crystal, space group, system, method, remark, result
Mg2RbAgF6, "P4/mmm, #123", 2 + 2 superlattice, WC, -, CBM effective mass 0.74 m_0
Janus SnSSe, -, -, DFT-LDA, -, bulk modulus B_0 49 GPa
PbBi2Te4, -, "freestanding sheet, two layers, parallel, Te over Bi", HSE06 hybrid DFT, -, EA 4.3 eV
Heusler Co2MnTi, "Fm-3m, #225", -, PW91, -, density of states within about 0.4 eV of the Fermi energy 0.567 states/eV per atom; DOS spin polarization near E_F 49.90 %; highest spin moment of any atom 3.010 μB
CsRbBr2, "P4/mmm, #123", 4 + 4 superlattice, r2SCAN meta-GGA, -, theoretical band gap 4.8 eV
HgZnS2, "R3m, #160", -, DFT (PBE), -, theoretical band gap 0.3 eV
BaSrCd4As4, "P-3m1, #164", 2 + 2 superlattice, DFT (PBE), -, mean atomic volume 27 A^3/atom
CsK3Hg4Sb4, "P2/m, #10", -, DFT (PBE), -, unit-cell parameter a 8.512 Å; b-axis lattice constant 4.913 Å; cell length c 10.90 Å; theoretical density 5.606 g/cm^3; nearest-neighbor distance averaged over all atoms 3.177 Å; β (conventional cell) 90.23 °
ScInB2N4, "P3m1, #156", 2 + 2 superlattice, DFT (PBEsol), -, orientationally averaged effective hole mass (harmonic average) 0.784 m_0
tungsten sulfoselenide, "P-6m2, #187", 2 + 2 superlattice, PBE+D3(BJ), -, theoretical density 8.780 g/cm^3; nearest-neighbor distance averaged over all atoms 2.473 Å; unit-cell parameter a 3.214 Å; cell length c 12.47 Å; average distance from S to its 3 nearest neighbors 2.421 Å; average distance from Se to its 3 nearest neighbors 2.525 Å
WSTe, -, freestanding sheet, PBE+D3(BJ), -, theoretical minimum direct energy gap 1.683 eV
ZrWN2, "P-6m2, #187", -, DFT (PBEsol), -, density of states within about 0.4 eV of the Fermi energy 0.192 states/eV per atom
cubic SrTiO3, Pm-3m, -, GLLB-SC, doubtful, orientationally averaged effective hole mass (harmonic average) 1.669 m_0
PbGeSe2Te, -, freestanding sheet, DFT-LDA, doubtful, work function Φ 6.0 eV
Mn2CoNiSi2, "P-6m2, #187", 1 + 1 superlattice, RPBE, -, theoretical band gap 0.0 eV
germanium carbide, -, "freestanding sheet, two layers, turned 180°, C over C", rev-vdW-DF2, -, unit-cell parameter a 3.231 Å; nearest-neighbor distance averaged over all atoms 1.865 Å; vertical height h between the lowest and highest atoms 4.080 Å; distance between the centres of the two layers 4.074 Å